DFT results

- Ti₆Y₂N (space group P3̄m1, #164): PET-OMAD-S (machine-learned potential) minimum optical phonon frequency ω_min at the Γ point (imaginary modes negative) 103.4 cm^-1
- In₅N₂As₂Sb (space group R3m, #160), +1% [0001] uniaxial strain: PET-MAD-S 1.6 (machine-learned potential) mean atomic volume 24 A^3/atom
- AgNCO (space group Cmcm), at 8 GPa: HSE06+D3 mean atomic volume 12 A^3/atom
- C₁₈H₁₂N₂S₂ (space group P1̄, #2): r²SCAN+D3(BJ) orientationally averaged effective hole mass (harmonic average) 1.526 m_e
- TiNbCo₄Ag₂ (space group P4̄m2, #115): TM total magnetic moment per atom 0.1 Bohr magnetons per atom
- YRuPO (space group P4/nmm, #129), (001) in-plane biaxial strain of +0.5%: HISS DOS within ~0.2 eV of EF 0.217 states/eV per atom
- CaMgGe (space group P6̄2m, #189), +2.4% [0001] uniaxial strain: r2SCAN total energy per atom referenced to zero strain 3.758 meV atom⁻¹, σ (uniaxial, tension positive) 2.126 GPa
- Re₃VS₄Te₄ (space group R3m, #160): r2SCAN DOS within ~0.4 eV of EF 0.392 states/eV per atom
- Cr₃Ge (space group Pm3̄n, #223), (111) in-plane biaxial strain of -3%: PBEsol total energy per atom referenced to zero strain 34.62 meV atom⁻¹, average in-plane normal stress (+ tensile, − compressive) -15.86 GPa
- C₁₂H₁₀Cl₂HgN₂O₄ (space group P1̄, #2): r²SCAN+D3(BJ) (remark: doubtful) orientationally averaged effective hole mass (harmonic average) 2.063 m_e
- GeCrF₆ (space group R3̄, #148): PBEsol+DMFT maximum PM-phase persistent d-shell moment 3.877 μ_B, largest instantaneous d-shell moment m_inst 3.909 μ_B
- ordered CdSe₀.₁₂₅Te₀.₈₇₅ (space group Pmm2, #25), with the lattice vectors of Hg₈SeTe₇: LAK calculated lowest direct band-gap energy E_dir 1.180 eV
- PdO2F2 (space group P-1), +2.4% biaxial strain in the (100) plane: LDA orientationally averaged effective hole mass (harmonic average) 2.908 m_e
- In₄P₂BiSb (space group Pmm2, #25): r2SCAN mean atomic volume 31 A^3/atom
- MgTiCuGa (space group Pmmm, #47): PET-OMat-S (machine-learned potential) Voigt–Reuss–Hill shear modulus 45.99 GPa, Young's modulus E in the Hill approximation 117.7 GPa, Voigt-Reuss-Hill Poisson ratio ν_VRH 0.280, longitudinal wave velocity of the polycrystalline aggregate 5.270 km s⁻¹, aggregate shear-wave velocity VS 2.915 km s⁻¹, elastic Debye temperature θD 385.7 K
- SrCoMgGa₂ (space group P4/mmm, #123): MACE-MPA-0 (machine-learned potential) elastic constant C44 15.61 GPa, Voigt-Reuss-Hill Poisson ratio ν_VRH 0.252, longitudinal wave velocity of the polycrystalline aggregate 4.508 km s⁻¹, aggregate shear-wave velocity VS 2.596 km s⁻¹, elastic Debye temperature θD 309.7 K